orthorhombic RhSi (Pnma, no. 62), O interstitial (O$_\text{i}$), a further low-energy site, O surrounded by 1 Si and 3 Rh, offset 1.20 Å from the closest undisplaced Si position / r²SCAN / O LVM energy (lowest of 3 modes, fixed host): 57 meV / O vibrational energy ħω (middle of three modes, frozen host lattice): 58 meV / ħω_max of the three O modes (fixed host): 87 meV
cubic PtAl$_2$ (Fm$\bar{3}$m, no. 225), oxygen trapped by the platinum vacancy, nearest neighbors of O: 3 Al / r²SCAN / O LVM energy (lowest of 3 modes, fixed host): 31 meV / O vibrational energy ħω (middle of three modes, frozen host lattice): 50 meV / ħω_max of the three O modes (fixed host): 53 meV